Calculated properties

HSE06 hybrid DFT predicts that a complex of a B-on-N antisite defect and H at an interstitial site (B_N–Hᵢ) in hexagonal boron nitride (at the measured lattice, charge -1, Cs symmetry) has a bond length B-H (the shortest at the defect) of 1.213 Å.
HSE06 at r²SCAN's lattice gives a complex of a B-for-Ga substitution and H at an interstitial site (B_Ga–Hᵢ) in cubic gallium arsenide (charge 0, C3v symmetry) a bond length B-H (at the defect, 64-site cell, one k-point) of 1.231 Å.